At the r2SCAN+rVV10 level, P42/nmc HfO2(001) on Fdd2 Ag2O3(010) shows an ideal work of separation (W_sep) of 1.79 J/m^2, a minimum distance across the interface d_min of 1.98 Å and an interface dipole barrier of 0.46 eV.

According to r2SCAN+rVV10 with HSE06 band edges, orthorhombic BaH₂(001) on top of cubic Mg₃NF₃(100) has a valence-band offset (film minus the substrate) of 0.87 eV and a conduction-band offset (film minus the substrate) of -0.73 eV.

According to HSE06 with spin–orbit coupling, the junction between CdS₀.₆₈₇₅Se₀.₀₆₂₅Te₀.₂₅ and GaSb on a (110) GaSb substrate has a valence-band offset (first layer minus the second layer) of -1.358 eV, a theoretical band gap of the first layer of 1.368 eV and a theoretical band gap of the second layer of 0.593 eV.

According to r2SCAN+rVV10 with HSE06 band edges, Ru(0001) on ZrO2(−111) (baddeleyite structure) has a Schottky barrier Φn of 1.75 eV.